Simulation summary

Ta$_2$Mn$_3$Ge (space group R-3m, No. 166), spins parallel | AM05 | density of states within about 0.2 eV of the Fermi energy: 0.960 states/eV per atom | near-E$_F$ spin polarization: 57.66 % | largest atomic spin magnetic moment: 1.060 μB
Pb$_3$Zn$_3$S$_2$Se$_4$ (space group P3m1, No. 156), on the lattice of Hg3Zn3S2Se4 | HSE06 | calculated E$_{gap}$: 1.1 eV
In$_6$AlP$_2$Sb$_5$ (space group R3m, No. 160) | PET-MAD-S 1.6 (machine-learned potential) | E$_f$: -0.2 eV/atom
In$_2$Sn$_7$ (space group P-31m, No. 162), -0.5% biaxial strain in the (0001) plane | PBEsol | volume per atom: 26 Å^3/atom
La$_3$Cu$_2$Zn$_4$ (space group C2/m, No. 12) | PBEsol | bulk modulus: 62 GPa
RbRhSe$_2$ (space group R-3m, No. 166) | PET-OMat-S (machine-learned potential) | E$_f$: -0.7 eV/atom
monochlorogermane (GeH$_3$Cl) (space group Cmc2$_1$, No. 36) | LDA | lowest ω$_{opt}$(Γ) (< 0 if imaginary): 60.08 cm⁻¹
Mo$_3$TiSe$_4$Te$_4$ (space group Pm, No. 6) | rev-vdW-DF2 | volume per atom: 23 Å^3/atom
Pd$_2$PtC$_2$ (space group C2, No. 5) | LAK | density of states within about 0.2 eV of the Fermi energy: 0.417 states/eV per atom
C28H32CdO9 (space group C2), at 3 GPa | r2SCAN+D3(BJ) (remark: doubtful) | directional harmonic mean hole mass ⟨1/m$_h$*⟩⁻¹: 5.290 mₑ
C$_{28}$H$_{24}$N$_2$O$_4$S$_4$ (space group P-1, No. 2), at 2 GPa | rVV10 (remark: doubtful: the cell isn't fully relaxed) | directional harmonic mean hole mass ⟨1/m$_h$*⟩⁻¹: 6.836 mₑ
In$_2$Al$_4$As$_5$P (space group P3m1, No. 156) | SevenNet-l3i5 (machine-learned potential) | E$_f$: -0.4 eV/atom
diarsenic pentaselenide (As$_2$Se$_5$) (space group C2/m, No. 12), on the lattice of As2Te5 | HSE06+D3(BJ) | density of states within about 0.2 eV of the Fermi energy: 0.184 states/eV per atom
Al4GaAs5 (space group I-4) | LDA (remark: doubtful: it includes the strain energy of another functional's geometry) | E$_f$: -0.4 eV/atom
CoNi$_6$Sb (space group P4/mmm, No. 123), -0.5% biaxial strain in the (110) plane | PBEsol+DMFT | long-time d-shell moment in the paramagnet (maximum over sites): 1.521 μB | maximum equal-time d-shell moment: 1.838 μB
YSc$_2$AlN$_4$ (space group C2/m, No. 12) | PET-OMat-S (machine-learned potential) | volume per atom: 12 Å^3/atom